Computed values

adsorbate-free NiAl(110), ordered monolayer of the phosphonic acid C6H7O3P (R-PO(OH)2 → RPO3* + H2, R = phenyl), 3.46 molecules per nm², 2 per cell
functional: rev-vdW-DF2
remark: this kind of calculation missed its lab check; the molecules pull a cation off the surface, and may etch it
adlayer thickness from the outermost atom of the uncoated surface to that of the adsorbates, disregarding hydrogen: 6.6 Å